Task: estimate the r2SCAN result for F_O–F_O in alpha-quartz GeO2 in P3_121 (most favourable atomic arrangement for each defect charge) (remark: the pair may not be bound; its two charges lie on unlike sites or axes; not checked against measurements).
Answer: (2+/0) charge transition level above the VBM 2.23 eV, pressure derivative of the (+2/0) level position above the valence-band maximum 32 meV/GPa and d[EC − ε(+2/0)]/dP 9 meV/GPa

Task: estimate the DD-PBE0 result for the Cl-for-O substitution in amorphous In-Zn oxide with 1 In to every 5 Zn (on a fourfold-coordinated O site with Zn (1.96, 1.98, 2.00 Å) and In (2.23 Å) neighbors in the pristine host) (remark: a learned potential made the glass; not checked against measurements; one site in one model).
Answer: Fermi level, counted upwards from the conduction band minimum, at which the ion takes two electrons and parts into a neutral O vacancy and a distant ion (charge +1) 0.49 eV

Q: What does HSE06 give for S_As–Vac_Ga in CuAu-I ordered In0.5Ga0.5As (ordered alloy, ground-state structure in each charge state) (remark: not checked against measurements)?
A: The defect relaxation volume in charge state -2 at EF = E_VBM is -15.5 Å^3, the relaxation volume at charge -2, Fermi level at the bottom of the conduction band is -48.8 Å^3, the ∂E^f/∂ε_biax, (001) plane, tensile ε > 0, q = -2, EF = VBM is 96 meV/%, the minimum strain derivative of the defect formation energy over orientations, uniaxial tension along [100] of the tetragonal cell, charge state -2, Fermi level at the VBM is 33 meV/% and the max. dE_f/dε over orientations (uniaxial stress ∥ [100], tetragonal cell, tensile ε > 0, q = -2, EF = E_VBM) is 61 meV/%.

Task: estimate the PBEsol ΔSCF on r2SCAN+rVV10 geometries result for a Si atom (in H3OSi; bonded to 2 H and O, and to 3 Cu of the surface) of reacted SiH3(OH) (split into H3OSi (on Cu) and H (on Cu)) on bare Cu(111) slab (coverage = 1.14/nm2) (remark: its lab check passed, but had no case like this; other products may be lower).
Answer: Si 2p3/2 core-level binding energy relative to EF (calibrated against one experimental peak) 100.15 eV

Task: estimate the HSE06 result for Br_Sb in zinc-blende GaSb (remark: an unsure finite-size correction; not converged with the cell's size; spin-orbit coupling matters here, and is left out).
Answer: (1+/0) charge transition level above the VBM 0.85 eV and (1+/0) charge transition level below the CBM 0.03 eV

Q: What does RPBE//rev-vdW-DF2 give for AlCpI2 adsorbed on Al-terminated D023-ZrAl3(110) (remark: the same calculation in rev-vdW-DF2 missed its lab check on binding energies; some starts fell apart, so it may be short-lived)?
A: The ΔG_ads (harmonic approximation, 200 °C, 10 Pa) is 0.30 eV, the ΔG_ads (harmonic approximation, 300 °C, 10 Pa) is 0.57 eV and the ΔG_ads (harmonic approximation, 400 °C, 10 Pa) is 0.85 eV.

Q: What does r2SCAN+rVV10 give for the reaction Hf-O + H2S → Hf-SH + H-O of one molecule with one Hf-O bond in amorphous HfSiO4 (at one 2 Å bond picked for a low transition state, with the attacked Hf bonded to 6 O, and the leaving O to 1 Si and 1 Hf at an angle of 164° to the bond, at the transition state) (remark: a learned potential made the glass; other bonds change too; the attacked bond doesn't fully break; a higher saddle may lie on the way)?
A: The imaginary frequency (rest of the glass fixed) is 423 cm^-1, the d(Hf–O) between the attacked and leaving atoms is 2.15 Å, the internuclear distance r between the attacked hafnium and the sulfur of the attacking molecule is 3.16 Å, the separation of the migrating hydrogen from the molecule-derived sulfur is 1.50 Å and the separation between the departing oxygen and the hydrogen being transferred is 1.35 Å.

Task: estimate the B3LYP-D4/C-PCM result for intermediate 1 in the cleavage of the Si-Si bond of Si(SiH3)(OH)2-SiH3, a cluster model of silicon, by OH⁻ in water (2 further explicit waters, etchant at 1 mol/L, associative path; at this point: adduct).
Answer: Si–Si_LG distance (LG: leaving group) 2.367 Å

Q: What does r2SCAN give for Si3Ge (P-4m2) with Tl on 3.12% of the Ge sites (3.8×10²⁰ cm⁻³) (ordered alloy, periodic array of neutral dopants, at the undoped r2SCAN lattice, no spin-orbit coupling) (remark: the same calculation in HSE06 missed its lab check)?
A: The hole optical mass from rigid-band filling of the pure host to the same carrier concentration is 0.324 m0 and the unscreened plasma energy of the undoped host in the rigid-band approximation at the same hole concentration is 1.27 eV.

Task: estimate the HISS result for C on O's site with added H near the interface of amorphous HfO2 on amorphous InGaZnO4 (0.9 Å into the amorphous InGaZnO4 from interface 1) (remark: one site in one model; the glass itself may hold the carrier; includes a wider rearrangement of the stack; an unsure charge correction; the same calculation in HSE06 missed its lab check).
Answer: Et − Ev (+5/+3), a-InGaZnO4 3.36 eV

Task: estimate the r2SCAN result for an O atom (bonded to 1 In, 1 Ga and 2 Zn; 3.56 Å from the defect) at an O vacancy (charge +2; the missing O was bonded to 1 In, 1 Ga and 2 Zn; nearest metals Zn at 1.9 Å, Ga at 2.0 Å, Zn at 2.4 Å, In at 2.5 Å and Ga at 3.2 Å) in non-crystalline InGaZnO4 (remark: not checked against measurements; a learned potential made the glass; without the cell's charged background, about 0.2 eV higher per unit of positive charge; with the core hole its sign may differ).
Answer: initial-state O 1s core-level binding energy shift relative to the O average in the defect-free film -0.13 eV and change in the atom's initial-state O 1s binding energy on introducing the defect 0.09 eV

Q: What does RPBE on r2SCAN geometries give for one impact of a neutral 50 eV Ar atom on pristine (100)-oriented Si0.5Ge0.5 surface with p(2×2)-ordered asymmetric dimers (incident at 30° from the normal, on a line that passes 1.60 Å from Ge 1.5 Å below the top and 0.75 Å from Ge 2.9 Å below the top, slab at 0 K, at the moment of the greatest force on the projectile) (remark: not checked against measurements; one trajectory, not a mean)?
A: The E_pot relative to the resting slab plus the isolated projectile is 26.58 eV.

Task: estimate the r2SCAN+rVV10//rev-vdW-DF2 result for the reaction SiN(C(CH3)(NCH3))(CH3)* → Me-amd* + Si* on Co/Si-terminated CoSi2(110) (Me-amd: N,N'-dimethylacetamidinate) (remark: the same calculation in rev-vdW-DF2 missed its lab check).
Answer: activation barrier relative to the adsorbed reactant 0.81 eV

Q: What does DD-PBE0 on HSE06 geometries give for Nb on Hf's site next to Sn on Hf's site in monoclinic HfO2 in P21/c (charge 0, spin 1/2, about C1 symmetry, nucleus: Sn with 7 O at 2.03 to 2.36 Å, part of the defect, 3.4 Å from the atom with the most spin) (remark: the isotropic part lacks core polarization)?
A: The ¹¹⁹Sn isotropic hyperfine parameter is -1294 MHz and the anisotropic ¹¹⁹Sn hyperfine coupling constant b (A∥ = a + 2b) is -10.3 MHz.

Task: estimate the HSE06+rVV10 on r2SCAN+rVV10 geometries result for single Sc atom on Se-deficient freestanding monolayer 1T-HfSe2, one Se atom removed from the top surface (remark: the same calculation in r2SCAN+rVV10 missed its lab check; may not be converged).
Answer: relative energy of the permeation transition state (reference: isolated atom) -1.65 eV and energy at the top of the pass-through path measured from the adatom state on the pristine monolayer 1.91 eV

Task: estimate the r2SCAN+rVV10 + harmonic transition-state theory on rescaled r2SCAN geometries and vibrations result for interstitial P diffusion in ZrN in Fm-3m (resting configuration: P substitutes for N and expels it, in P2 gas at 1 bar, ideal dilute solution without compound formation) (remark: not checked against measurements; the small cell strains the saddle, raising its energy).
Answer: log₁₀[Φ/(atoms m⁻¹ s⁻¹)] at 100 °C -84.8, log₁₀[Φ/(atoms m⁻¹ s⁻¹)] at 400 °C -39.0 and log₁₀[Φ/(atoms m⁻¹ s⁻¹)] at 800 °C -17.7

Q: What does PBEsol give for wurtzite-structure GaN containing 16.7 at.% zinc and 16.7 at.% zirconium relative to total cations ((0001)-oriented film at +2% epitaxial strain, biaxial, one Ga32Zn8Zr8N48 special quasirandom structure, uniform switching through the hexagonal layered (h-BN-type) phase) (remark: the same calculation in r2SCAN+rVV10 missed its lab check; real films switch at far lower fields)?
A: The intrinsic coercive field from the maximum slope of the switching path, forward is 22.7 MV/cm and the theoretical intrinsic coercivity from the steepest slope of the polarization-reversal path, backward is 22.5 MV/cm.

Task: estimate the LAK on r2SCAN geometries result for an O atom (bonded to 4 In; 2.78 Å from the defect) at an O vacancy holding one H (charge -1; as H on metal; the missing O was bonded to 4 In; nearest metals In at 1.9 Å, In at 2.2 Å, In at 2.4 Å, In at 2.4 Å and In at 3.4 Å) in non-crystalline In2O3 (remark: such values missed their lab check; a learned potential made the glass; it may ionize in a larger cell; metals trap two of the electrons, and in HSE06 such forms are almost never as stable as charge +1; includes a lasting rearrangement of the glass).
Answer: ¹⁷O quadrupolar coupling constant C_Q 4.18 MHz

Task: estimate the ωB97M-V/SMD//B3LYP-D4 result for the first transition state in the aqueous cleavage of the Si-N bond of Si(OSiH3)(NH2)2-NHSiH3 (a cluster model of silicon oxynitride) by HF with HCl (3 further explicit waters, etchant at 1 mol/L, its parts already together, associative path; at this point: Si-F forms and 4 H transfers).
Answer: Wiberg bond order (WBO) of the silicon–nitrogen bond to the leaving group 0.82, IAO-derived charge of the silicon center 1.80 e, partial charge on the leaving nitrogen from intrinsic atomic orbital analysis -1.19 e and Wiberg bond index (WBI) for the incipient Si–F bond 0.14

Q: What does r2SCAN give for Zn on Si's site at the Lomer edge dislocation in Si in Fd-3m (Burgers vector 1/2⟨110⟩, line along ⟨110⟩, glide plane (001), core structure: 5/7 ring, one defect per 15.4 Å of line) (remark: the crystal between the cell's cores is strongly sheared)?
A: The distance between zinc and its closest atom in the bulk, charge -1 is 2.34 Å, the Löwdin partial charge of Zn in the bulk for the -1 charge state is 1.25 e and the Hirshfeld μ(Zn), bulk site, charge state -1 is 0.12 Bohr magnetons.

Task: estimate the r2SCAN result for a single interstitial Ru atom in a-SiBCN:H with 8% H (charge state +1, EF at midgap, averaged over the lowest-energy site of each cell) (remark: not checked against measurements; the glass is a bond-switching model; the guest binds to a flaw of the glass in some cells; the glass settled further in some cells; charge or spin leaves the guest in some cells).
Answer: E_sol (ref. bulk Ru) 1.90 eV

Task: estimate the r2SCAN result for Se_P at the In core of the 30° Shockley partial dislocation in InP in F-43m (Burgers vector 1/6⟨112⟩, line along ⟨110⟩, glide plane (111), core structure: glide set, with its core atoms paired along the line, one defect per 16.7 Å of line) (remark: this method missed its lab check in Si; includes the potential of a charged line, which depends on the cell).
Answer: defect–dislocation binding energy at EF = EV + 0.56 eV, positive for attraction 0.29 eV and defect–dislocation binding energy at EF = EV + 1.01 eV, positive for attraction 0.29 eV

Task: estimate the r2SCAN molecular dynamics result for the recoil ejection of Si(NH2) from the surface of a-Si2N2O bearing 1.7 NH2, 3.4 OH and 3.4 NH per nm² (simulated at 0 K in a 1.18 nm² cell, one trajectory: Si(NH2) (2 Si-O and 1 Si-N bonds to the surface, Si 2.33 Å below the highest atom) kicked as a whole along the outward normal with 21.56 eV) (remark: a learned potential made the glass).
Answer: vertical displacement of Si(NH2) at 65.23 fs 3.51 Å, vertical displacement of Si(NH2) at 80.94 fs 4.02 Å and vertical displacement of Si(NH2) at 97.44 fs 4.51 Å

Task: estimate the r2SCAN result for near-interface Ge dangling bond (Ge_3 back-bonds) with added OH, GeO2 on Ge(001) (Ge side of interface 2, d = 1.5 Å) (remark: one site in one model; shallow levels aren't counted; a lower structure may be missing).
Answer: q for all EF within the Ge band gap 0.00 e